Computed values

B2 PdIn; DFT-r2SCAN; bulk modulus B 134 GPa
rhombohedral Y2Cu3Zn8Ga6 (space group R-3m); DFT-r2SCAN; lowest principal value of ρe-ph at room temperature from the r2SCAN functional 15.29 micro-ohm cm; ratio of the largest to the smallest principal resistivity calculated with r2SCAN 1.34; phonon-limited resistivity at 77 K from the Ziman formula (r2SCAN) 3.29 micro-ohm cm; temperature coefficient of resistivity (TCR) due to electron-phonon scattering at room temperature, calculated with r2SCAN 0.353 % per K; r2SCAN Drude scattering time τ at room temperature 13.6 fs; r2SCAN plasma frequency 4.41 eV
rhombohedral GeO (space group R3), (11-20) surface; DFT-r2SCAN; specific surface energy 0.40 J m⁻²
monoclinic LiZr3TaN6 (space group C2); DFT-PBEsol; mean atomic volume 12.2 Å^3/atom